With r²SCAN, we obtain for orthorhombic BaSrIn2N2 (barium strontium indium nitride) [Imma, orthorhombic] a lowest ω_opt(Γ) (< 0 if imaginary) of 55.80 cm-1. With r²SCAN, we obtain for orthorhombic Li2Se3Si [Imm2, orthorhombic] a lowest ω_opt(Γ) (< 0 if imaginary) of 56.60 cm-1. With PET-OMAD-S (machine-learned potential), we obtain for trigonal STe2Zn3 [P-3m1, trigonal] a lowest ω_opt(Γ) (< 0 if imaginary) of -56.72 cm-1. With GGA-PBEsol, we obtain for Ag5Cu3 [P4/mmm] a lowest ω_opt(Γ) (< 0 if imaginary) of 52.26 cm-1, a phonon-induced electrical resistivity parallel to the basal plane at room temperature of 2.560 μΩ·cm, an e-ph resistivity at room temperature (I ∥ c) of 2.450 μΩ·cm, a total EPC strength λ of 0.157 and an electron mean free path (EMFP) at room temperature of 34.58 nm. With GGA-PBEsol, we obtain for rhombohedral Li4ZnN2 (lithium zinc nitride) [R-3m, rhombohedral] a lowest ω_opt(Γ) (< 0 if imaginary) of 206.9 cm-1, an average high-frequency dielectric constant of 5.574, a zero-frequency electronic refractive index (directional average) of 2.361 and a ne − no of 0.513. Calculations on Zr2N2Se [P63/mmc] (at 4 GPa) with r²SCAN yield a lowest ω_opt(Γ) (< 0 if imaginary) of 76.72 cm-1. Calculations on rhombohedral Lu2PbBr2 (lutetium lead bromide) [R-3m, rhombohedral] with r2SCAN+D3(BJ) yield a lowest ω_opt(Γ) (< 0 if imaginary) of 67.35 cm-1. Calculations on tetragonal SrNiRuGe2 (strontium nickel ruthenium germanide) [I-4m2, tetragonal] (-1.5% equibiaxial strain in (001)) with GGA-PBEsol yield a lowest ω_opt(Γ) (< 0 if imaginary) of 135.2 cm-1.